Within LDA, Sn2ZrSe6 (P-3m1) is found to have a calculated largest gap near EF of 0.284 eV and a calculated HOMO-LUMO gap of 0.284 eV.